Simulation summary

H-saturated Si(100)-2×1 (two H per dimer, one on each Si), reaction Si-H* + Si2H6 → Si-SiH3* + SiH4 (ligand exchange on a hydrogen-ended surface), 1.18 nm² supercell
functional: r2SCAN+rVV10
remark: not checked against measurements
intrinsic activation energy (adsorbed state to transition state): 2.19 eV
TS energy relative to isolated reactants: 1.84 eV
reverse barrier from the adsorbed products: 2.30 eV
overall barrier for reaction and desorption, taken as the largest uphill energy difference from any earlier to any later state: 2.19 eV

methyl-functionalized amorphous SiO$_{2}$ (model of SiOCH) with 2.8 Si-CH$_{3}$/nm² and 1.4 OH/nm², reaction O-H* + MoOF4 → O-MoF4(OH)*, 1.45 nm² supercell
functional: rev-vdW-DF2//r2SCAN+rVV10
remark: r2SCAN+rVV10 missed its lab check on barriers; a higher saddle may lie on the way; an unconfirmed saddle; one patch of a glass that a learned potential made; the slab may have a lower form
barrier height measured from the adsorbed state: 1.35 eV
E$_{TS}$ relative to the separated reactants: 0.64 eV